Simulation summary

Compound & Space group & System & Functional & E_form [eV per atom] \\
\hline
MnNi5 & Cmmm & - & r2SCAN & -0.1 \\
AlNi3Li2O6 & C2 & - & r2SCAN & -1.9 \\
Zr2GeAsTe2 & P-4m2 & - & optB86b-vdW & -0.9 \\
PtGa15Se40 & P1 & - & r²SCAN+rVV10 & -0.4 \\
Ca2FeMoO6 & P21/c & - & HSE06 & -2.4 \\
In3Ca8 & P-1 & - & r2SCAN & -0.4 \\
Ga2Co3MnV2 & Pn-3m & - & r2SCAN & -0.3 \\
Ti4GeSi7 & P-1 & - & r²SCAN+rVV10 & -0.6 \\
In9Co4Sc11 & Cmmm & - & r²SCAN+rVV10 & -0.5 \\
TaHf7Mg16O32 & C2/m & - & r2SCAN & -3.2 \\
Sn16Cd15MnAs24P8 & P1 & - & r²SCAN+rVV10 & -0.2 \\
HfSc4N5 & I4/mmm & - & r2SCAN & -2.2 \\
Y2Ba2O5 & C2/m & - & r²SCANh & -3.4 \\
Al2Mn & I4/mmm & spin-restricted & r2SCAN & -0.1 \\
NaAuGa3 & I4mm & - & r²SCAN+rVV10 & -0.2 \\
SiS & Cmc21 & - & optB86b-vdW & -0.4 \\